Calculated properties

r2SCAN+U predicts that K$_{2}$V$_{2}$O$_{5}$ (C2/m) has a calculated minimum direct energy gap of 1.83 eV.
r2SCAN predicts that recoil-free γ-ray resonance absorption by iridium-193 in Y$_{8}$IrZn$_{2}$ (C2/m) has an Ir isomer shift relative to Ir metal of 2.25 mm/s.
r2SCAN predicts that ScMgPd$_{2}$ (P4/mmm) has an average net Bader charge per Sc atom of 1.61 e, an average net Bader charge per Mg atom of 1.57 e and an average net Bader charge per Pd atom of -1.59 e.
r2SCAN gives LaMgIn$_{3}$ (I$\bar{4}$m2) a principal component of the electric field gradient at the lanthanum site of 6.15 ×10²¹ V/m², an electric field gradient asymmetry η at the lanthanum nucleus of 0.00, an unsigned quadrupole coupling constant (QCC) of La of 30.6 MHz, a highest pure quadrupole resonance frequency of lanthanum of 6.57 MHz, a principal component of the electric field gradient at the magnesium site of -1.04 ×10²¹ V/m² and an electric field gradient asymmetry η at the magnesium nucleus of 0.00.
r2SCAN+rVV10 gives recoil-free γ-ray resonance absorption by antimony-121 in TlSbP$_{2}$Se$_{6}$ (P2$_{1}$) an antimony isomer shift referenced to InSb of -6.28 mm/s, a quadrupole coupling eQV_zz at the Sb site of 5.33 mm/s, a principal component of the electric field gradient at the antimony site of -12.2 ×10²¹ V/m² and an electric field gradient asymmetry η at the antimony nucleus of 0.16.
r2SCAN gives VB$_{3}$ (C2/m) (remark: metallic, and in good metals electrons carry most of the heat) an electronic heat conductivity λ$_{e}$ at 300 K by the Wiedemann–Franz–Lorenz law of 51 W/m-K, a Pugh's ratio B/G of 1.09, a longitudinal sound velocity of 11.7 km s⁻¹, a sound velocity v$_{T}$ (shear mode) of 7.50 km s⁻¹, a Debye velocity of 8.24 km s⁻¹, a Θ$_{D}$ of 1241 K and a glass limit of κ$_{lat}$ of 3.8 W/m-K.
r2SCAN gives La$_{6}$Co$_{2}$Ga (Immm) an unscreened Drude ħω_p of 1.89 eV, a smallest principal Drude plasma energy ħω_p of 1.69 eV, a position of the lowest plasmon resonance of 10.68 eV, a quasi-static Q$_{LSPR}$ (−ε$_{1}$/ε$_{2}$) at 633 nm of 0.22, an opaque-surface solar absorptance α$_{sol}$ of 38 % and a visible light transmittance of a 10 nm film of 20 %.
r2SCAN+rVV10 gives CsNa2Sn2Cl7 (Imm2) an electron effective mass of 0.56 mₑ.